Calculated properties

Formula  Space group  Functional  Elastic Debye temperature θ_D [K]
MoZrW2C4  P2/m  DFT (PBEsol)  618.5